Task: estimate the DFT-HSE06 result for a neutral P monovacancy (VP) in In2Ga4PSb5 [P3m1] (48-atom supercell).
Answer: calculated E_LUMO − E_HOMO 0.000 eV

Q: What does DFT-HSE06 give for Te-site Sb (SbTe) (site 5 of 7) in Pb5Sn3SeTe7 [R3m] (14.3% Sb-doped)?
A: The calculated E_LUMO − E_HOMO is 0.000 eV.

Task: estimate the DFT (LDA) result for a neutral Cu interstitial (Cu_i) in GaAlAsSb [P-4m2] (32-atom supercell).
Answer: calculated E_LUMO − E_HOMO 0.000 eV

Task: estimate the r²SCAN+D3(BJ) result for neutral Ga on the P site (GaP) in In2GaPSb2 [P3m1] (24-atom supercell) (remark: doubtful: the moment doesn't fit the electron count, so bands are partly filled on this k-mesh).
Answer: calculated E_LUMO − E_HOMO 0.000 eV

Task: estimate the DFT-HSE06 result for N-site As (AsN) (site 2 of 3) in In4N3P [Pm] (1 out of 12).
Answer: calculated E_LUMO − E_HOMO 0.058 eV

Q: What does PBE0-1/3 give for Ag-site Hg (HgAg) in NaAgC2N2 [R-3m] (1 out of 4)?
A: The calculated E_LUMO − E_HOMO is 0.000 eV.

Q: What does HISS give for Al-site Nb (NbAl) (site 3 of 3) in Al4CO4 [Cmc21] (4.17% Nb-doped)?
A: The calculated E_LUMO − E_HOMO is 2.698 eV and the cell spin magnetic moment is 2 μB.

Task: estimate the DFT-HSE06 result for a neutral Al-on-Ga antisite (site 2 of 7) in Ga7AlAsSb7 [R3m] (48-atom cell).
Answer: calculated E_LUMO − E_HOMO 0.068 eV

Q: What does DFT-PBEsol give for a neutral H interstitial (H_i) in Ba6S5Te [C2/m] (36-atom supercell)?
A: The calculated E_LUMO − E_HOMO is 0.376 eV.

Task: estimate the DFT-HSE06 result for a neutral In monovacancy (VIn) (site 4 of 7) in In7As3Sb4 [Cm] (42-atom supercell) (remark: doubtful: the moment doesn't fit the electron count, so bands are partly filled on this k-mesh).
Answer: calculated E_LUMO − E_HOMO 0.000 eV, cell spin magnetic moment 0.502 μB and maximum site-projected spin moment 0.086 μB

Q: What does DFT-r2SCAN give for hexagonal WSi2 [P6222]?
A: The calculated E_LUMO − E_HOMO is 0.126 eV.

Q: What does DFT (LDA) give for a neutral S monovacancy (VS) in HfSiS [P4/nmm] (24-atom supercell)?
A: The calculated E_LUMO − E_HOMO is 0.000 eV.